DFT results

crystal & symmetry & case & lab value & method & remark & result \\
\hline
Ge2PBr & - & sheet, +1.2% uniaxial strain along a shortest lattice vector & - & DFT (LDA) & - & directionally averaged hole effective mass (harmonic mean) 0.391 m_0 \\
AlInSc2N4 & Cm, no. 8 & under 2.5 GPa & - & RPBE & - & directionally averaged hole effective mass (harmonic mean) 0.505 m_0 \\
YLiPCl & R3m, no. 160 & biaxially strained by +1.5% in the (0001) plane & - & r2SCAN+rVV10 & doubtful & directionally averaged hole effective mass (harmonic mean) 1.964 m_0 \\
SnGe5N8 & I-4 & - & - & DFT (PBE) & doubtful & directionally averaged hole effective mass (harmonic mean) 1.609 m_0 \\
matlockite PbFCl & - & - & - & r2SCAN+rVV10 & doubtful & directionally averaged hole effective mass (harmonic mean) 0.934 m_0 \\
ZrGe3Si2N8 & Pm & - & - & DFT (PBEsol) & doubtful & directionally averaged hole effective mass (harmonic mean) 1.602 m_0 \\
Re2AuLiO8 & I-4, no. 82 & - & - & mBJ & doubtful & directionally averaged hole effective mass (harmonic mean) 2.787 m_0 \\
Zn3HgCdTe5 & Cm, no. 8 & - & - & PBE+D4 & - & directionally averaged hole effective mass (harmonic mean) 0.120 m_0 \\
SnMg4SiO8 & P3m1, no. 156 & with the lattice vectors of Mg4GeSiO8 & - & DFT (r2SCAN) & - & directionally averaged hole effective mass (harmonic mean) 4.170 m_0 \\
open-framework Si (Si24) & Cmcm & -2.4% uniaxial strain along [010] & unstrained Si (Fd-3m): hole mass = 0.49 m_e (300 K) & DFT (PBE) & - & directionally averaged hole effective mass (harmonic mean) 0.293 m_0; E_strain 7.029 meV per atom; stress along the uniaxial loading direction (positive for tension) -4.225 GPa \\
lead zirconate titanate 50/50 & Pmm2, no. 25 & - & - & optB86b-vdW & doubtful & directionally averaged hole effective mass (harmonic mean) 0.529 m_0 \\
Pb5S2Te3 & I4/mmm & - & - & DFT (PBEsol) & doubtful: the gap is so narrow that the bands may be inverted & directionally averaged hole effective mass (harmonic mean) 0.121 m_0 \\
GeC5 & P3m1 & +2.4% biaxial strain in the (0001) plane & - & DFT (r2SCAN) & - & directionally averaged hole effective mass (harmonic mean) 0.404 m_0; E_strain 18.38 meV per atom; average in-plane stress (tensile positive) 15.44 GPa \\
HfSi5N8 & I-4 & - & - & DFT (PBEsol) & doubtful & directionally averaged hole effective mass (harmonic mean) 1.921 m_0 \\
MoWS3Te & P3m1, no. 156 & biaxially strained by +1.5% in the (0001) plane & - & PBE+D3(BJ) & doubtful: the gap is so narrow that the bands may be inverted & directionally averaged hole effective mass (harmonic mean) 0.760 m_0 \\
ZrHfCaSrO6 & F-43m, no. 216 & under 12 GPa & - & DFT (r2SCAN) & doubtful & directionally averaged hole effective mass (harmonic mean) 1.217 m_0 \\
Mg4SnSe4Te & R3m & - & - & vdW-DF-C09 & - & directionally averaged hole effective mass (harmonic mean) 0.626 m_0 \\
InYSc4N6 & C2/m, no. 12 & - & - & DFT (PBEsol) & - & directionally averaged hole effective mass (harmonic mean) 0.464 m_0 \\
magnesium titanium trioxide & P4mm, no. 99 & under 15 GPa & - & SCAN & doubtful & directionally averaged hole effective mass (harmonic mean) 1.394 m_0 \\
KLiNb2O6 & R32 & - & - & DFT (PBE) & - & directionally averaged hole effective mass (harmonic mean) 2.123 m_0 \\
In4P3As & Cm & - & - & SCAN & - & directionally averaged hole effective mass (harmonic mean) 0.094 m_0 \\
Mo3WS8 & P-6m2, no. 187 & biaxially strained by +1% in the (0001) plane & - & PBE+D3(BJ) & - & directionally averaged hole effective mass (harmonic mean) 0.674 m_0; E_strain 2.831 meV per atom; average in-plane stress (tensile positive) 2.782 GPa \\
h-BN & P63/mmc & -1% uniaxial strain along [1-100] & - & rev-vdW-DF2 & doubtful & directionally averaged hole effective mass (harmonic mean) 0.951 m_0 \\
Ga5Al3N8 & Cm & -2.4% biaxial strain in the (001) plane & - & DFT (PBE) & - & directionally averaged hole effective mass (harmonic mean) 0.593 m_0; E_strain 18.22 meV per atom; average in-plane stress (tensile positive) -11.01 GPa \\